First-principles data

r2SCAN gives Co2Ni5Cu2 [C2/m] a product of resistivity and electron mean free path along the least favourable axis of 9.85 ×10⁻¹⁶ Ω m² and a current spin polarisation P of 74 %. r2SCAN predicts that Co6CuP4 [P-6m2] has a shear modulus G of 98.8 GPa, a tensile modulus of 259 GPa, a Poisson's ratio ν of 0.31, a density ρ of 7.51 g/cm^3, a K of 226 GPa and a universal anisotropy index A^U of 0.09.